Calculated properties

With DFT (r2SCAN), we obtain for β′-gadolinium molybdate an energy of formation of -2.69 eV/atom.